PBEsol gives CoFeLaP₂ (I4̄m2, tetragonal) a shear modulus G of 84 GPa and an elastic modulus (E) of 209 GPa.
r²SCAN+rVV10 gives MnScAlSe4 (P3m1) a shear modulus G of 19 GPa and an elastic modulus (E) of 50 GPa.
r²SCAN predicts that TaIrSi (Pnma) has a shear modulus G of 139 GPa and an elastic modulus (E) of 358 GPa.
r²SCAN+rVV10 predicts that SnTl₂S₃ (Pnma, orthorhombic) has a shear modulus G of 15 GPa and an elastic modulus (E) of 39 GPa.
r²SCAN+U predicts that V₂CrO₆ (P4₂/mnm, tetragonal) has a shear modulus G of 107 GPa and an elastic modulus (E) of 277 GPa.
r²SCAN gives B₃O₃N (P6₃/m, hexagonal) a shear modulus G of 209 GPa and an elastic modulus (E) of 514 GPa.
r²SCAN predicts that NbLi₄O₅ (P1, triclinic) has a shear modulus G of 57 GPa and an elastic modulus (E) of 139 GPa.
r²SCAN gives Ga₆CoLa (P4/mmm, tetragonal) a shear modulus G of 43 GPa and an elastic modulus (E) of 113 GPa.
r²SCAN+rVV10 predicts that Bi₃ScCa₆N₂ (I4/mmm, tetragonal) (spin-restricted) has a shear modulus G of 37.3 GPa and an elastic modulus (E) of 91.1 GPa.
r²SCAN predicts that IrThRb₂O₆ (R3, rhombohedral) has a shear modulus G of 22 GPa and an elastic modulus (E) of 59 GPa.
r²SCAN gives CrN (P-6m2) a shear modulus G of 193 GPa and an elastic modulus (E) of 452 GPa. Measurements on CrN (Fm-3m) find a Young's modulus of 400 GPa (298 K).
r²SCAN predicts that Co₄Mn₂B₃ (Pmma, orthorhombic) has a shear modulus G of 140 GPa and an elastic modulus (E) of 349 GPa.